Simulation summary

| crystal | symmetry | case | method | N(E) within ~0.2 eV of E_F [states/eV per atom] |
|---|---|---|---|---|
| Ti4NiGaN2 | P-6m2, hexagonal | (11-20) surface plane, 4.4 Å thick film | r2SCAN+rVV10 | 0.554 |
| Ti2MoNi | P4/mmm, tetragonal | (110) surface plane, 6.6 Å thick film | optB88-vdW | 1.172 |
| Pd6Ge2As | P-62m, hexagonal | (10-10) surface plane, 17.8 Å thick film | HSE03 | 0.194 |
| Ru2Pt3 | R-3m, rhombohedral | - | r²SCAN | 1.003 |
| ScZr5N6 | C2/m, monoclinic | (010) surface plane, 9.6 Å thick film | HSE06 | 0.291 |
| iridium monoboride | Cmcm, orthorhombic | (100) surface plane, 4.0 Å thick film | r²SCAN | 0.535 |
| Ti3MoPt | Cmcm | (001) surface, 8.8 Å film | PBEsol | 0.797 |
| Sr2CaAg3 | P-3m1 | (10-10) surface, 13.9 Å film | HSE06 | 0.685 |
| Nb4N5 | I4/m, tetragonal | (100) surface plane, 13.7 Å thick film | r²SCAN | 0.305 |
| Zr3TaSe8 | C2/m, monoclinic | 2D sheet, thickness 1 layer | rVV10 | 0.335 |
| Ti3MoRh2 | P-3m1 | (10-10) surface, 7.5 Å film | r²SCAN | 0.648 |
| BaAg5Zn2 | Immm, orthorhombic | - | BLYP | 0.403 |